{"formula": "ordered Mg₀.₅Hg₀.₅S", "sg": "P4̄m2", "xc": "GW (G₀W₀@r²SCAN)", "calculated energy band gap [eV]": 2.4}
{"formula": "Mg₃HfZr", "sg": "P6₃mc", "xc": "r²SCAN", "calculated energy band gap [eV]": 0.0}
{"formula": "CrAu₃", "sg": "Pm3̄m", "xc": "r²SCAN", "calculated energy band gap [eV]": 0.0}
{"formula": "FeGa₂S₄", "sg": "I4̄", "xc": "HSE", "calculated energy band gap [eV]": 3.0}
{"formula": "Cs2Ce2TiS6", "sg": "C2/m", "xc": "HSE", "calculated energy band gap [eV]": 2.1}
{"formula": "K₂BaNpF₈", "sg": "I4̄m2", "xc": "HSE", "calculated energy band gap [eV]": 4.2}
{"formula": "Li₃Y₂NpS₆", "sg": "C2/m", "xc": "HSE", "calculated energy band gap [eV]": 1.9}
{"formula": "Na₂WO₂F₄", "sg": "Pbcn", "xc": "r²SCAN", "calculated energy band gap [eV]": 4.6}
{"formula": "C₁₄H₁₂O₄", "sg": "P1̄", "xc": "HSE", "calculated energy band gap [eV]": 3.4}
{"formula": "ZrPd₆Bi", "sg": "P4/mmm", "xc": "r²SCAN", "calculated energy band gap [eV]": 0.0}
{"formula": "SrHfTe₃", "sg": "C2/m", "xc": "HSE", "calculated energy band gap [eV]": 1.3}
{"formula": "Cs4Rb3NaCl8", "sg": "R-3m", "xc": "HSE", "calculated energy band gap [eV]": 6.1}
{"formula": "Ca3LaFe4O12", "sg": "Pm", "xc": "HSE", "calculated energy band gap [eV]": 0.4}
{"formula": "NiFe₂Br₈", "sg": "C2/m", "xc": "HSE", "calculated energy band gap [eV]": 2.7}
{"formula": "ScHfCu₂Sn₂", "sg": "P3m1", "xc": "r²SCAN", "calculated energy band gap [eV]": 0.0}
{"formula": "Ce₃B₂N₄", "sg": "Immm", "xc": "HSE", "calculated energy band gap [eV]": 0.0}